Calculations on RuCp2 adsorbed on diamond(111), with one H on each top C atom (coverage 1.14 per nm², intact) with RPBE-D3//r²SCAN+rVV10 (remark: not checked against measurements) yield an adsorption energy (negative if bound) of -0.46 eV.

With optB88-vdW//rev-vdW-DF2, we obtain for NH3 adsorbed on Ru(0001) precovered with 1.3 cod per nm² (1.59 nm² cell, cod: 1,5-cyclooctadiene) (remark: the same calculation in rev-vdW-DF2 missed its lab check on clean surfaces) an adsorption energy (negative if bound) of -0.96 eV.

With RPBE//rev-vdW-DF2, we obtain for adsorbed CH₃NCH₂ on Si-terminated Mo₃Si(110) carrying 11.8 pre-adsorbed O per nm² (1.35 nm² cell) (remark: the same calculation in rev-vdW-DF2 missed its lab check on clean surfaces; the surface itself rearranges; the layer rearranges into a higher form than its reference, and a lower one may exist; the layer has a lower arrangement that the search missed) an adsorption energy (negative if bound) of -1.24 eV.

Calculations on CO₂* on CO-precovered Ir(211), 7.3 CO nm⁻² (1.09 nm² cell) with optB88-vdW//rev-vdW-DF2 (remark: the same calculation in rev-vdW-DF2 missed its lab check on clean surfaces; the layer rearranges into a lower form than its reference) yield an adsorption energy (negative if bound) of -0.33 eV and a change in adsorption energy from the clean surface (positive if weaker) of 0.28 eV.

Calculations on AlH2(iPr-amd) adsorbed on Al-terminated Ni2Al3(10-11) (iPr-amd: N,N'-diisopropylacetamidinate) with r²SCAN+rVV10//rev-vdW-DF2 (remark: the same calculation in rev-vdW-DF2 missed its lab check) yield an adsorption energy (negative if bound) of -2.31 eV and a formation energy (against Al(s), CH4(g), NH3(g) and H2(g)) of 4.86 eV.

Calculations on MeCpH adsorbed on Al-terminated D023-ZrAl3(110) (MeCpH: 1-methylcyclopentadiene) with r²SCAN+rVV10//rev-vdW-DF2 (remark: the same calculation in rev-vdW-DF2 missed its lab check) yield an adsorption energy (negative if bound) of -1.16 eV and a formation energy (against CH4(g) and H2(g)) of 6.15 eV.

Calculations on Zr(NMe2)4 adsorbed on amorphous HfO2 with 6.7 F per nm² (coverage 0.84 per nm², intact) with RPBE-D3//r²SCAN+rVV10 (remark: not checked against measurements; one small patch, and a learned potential made the glass; the surface is metastable, as it has a lower form) yield an adsorption energy (negative if bound) of -2.36 eV.

Calculations on TiCpCl3 adsorbed on Al-terminated γ-TiAl(110) precovered with 7.3 CH3 per nm² (1.37 nm² cell) with optB88-vdW//rev-vdW-DF2 (remark: the same calculation in rev-vdW-DF2 missed its lab check on clean surfaces; the surface itself rearranges; the layer rearranges into a lower form than its reference) yield an adsorption energy (negative if bound) of -1.16 eV and a change in adsorption energy from the clean surface (positive if weaker) of -0.08 eV.

With rev-vdW-DF2//r²SCAN+rVV10, we obtain for PH3 adsorbed on fluorinated MgO(111), with 13.1 bridging F per nm² (coverage 1.09 per nm², intact) (remark: not checked against measurements) an adsorption energy (negative if bound) of -0.13 eV.

Calculations on AlEt3 adsorbed on GaN(0001), with OH on three in four of the top Ga atoms and H2O on the rest (coverage 0.95 per nm², intact) with rev-vdW-DF2//r²SCAN+rVV10 (remark: not checked against measurements; the slab has an unscreened polarization field; counts from the monomer, though the vapour can be largely dimers; the surface is metastable, as it has a lower form; at best metastable, as a reacted form is lower in r2SCAN+rVV10) yield an adsorption energy (negative if bound) of -1.02 eV.

With r²SCAN+rVV10, we obtain for GeH₄ on the unpassivated (101̄0) face of wurtzite ZnO (coverage 0.75 per nm², intact) (remark: not checked against measurements; at best metastable, as a reacted form is lower in r2SCAN+rVV10) an adsorption energy (negative if bound) of -0.54 eV.

With RPBE//rev-vdW-DF2, we obtain for CHCCHCO_ads on rhodium (100) (remark: the same calculation in rev-vdW-DF2 missed its lab check) an adsorption energy (negative if bound) of -3.11 eV and a formation energy (against CH4(g), H2O(g) and H2(g)) of 5.70 eV.

Calculations on adsorbed Si₃H₈ on Si-terminated NbSi₂(101̄2) carrying 16.3 pre-adsorbed F per nm² (1.53 nm² cell) with rev-vdW-DF2 (remark: this method missed its lab check on clean surfaces; the surface itself rearranges; the layer rearranges into a lower form than its reference; it may split as it lands; the layer has a lower arrangement that the search missed; may include a further rebuilding of the surface) yield an adsorption energy (negative if bound) of -0.45 eV.

Calculations on SiMe3(NMe2) adsorbed on Ge(111), with one Cl on each top Ge atom (coverage 0.80 per nm², intact) with rev-vdW-DF2//r²SCAN+rVV10 (remark: not checked against measurements) yield an adsorption energy (negative if bound) of -0.51 eV.

Calculations on In(CH3)3* on clean TiC(100) (coverage 0.82 per nm², intact) with r²SCAN+rVV10 (remark: this method missed its lab check; at best metastable, as a reacted form is lower in r2SCAN+rVV10) yield an adsorption energy (negative if bound) of -1.46 eV.

With RPBE//rev-vdW-DF2, we obtain for adsorbed SiH₃Cl on Si-terminated CoSi₂(111) carrying 5.4 pre-adsorbed Co per nm² (1.12 nm² cell) (remark: the same calculation in rev-vdW-DF2 missed its lab check on clean surfaces; an adsorbed state may be short-lived; it may split as it lands) an adsorption energy (negative if bound) of -1.42 eV.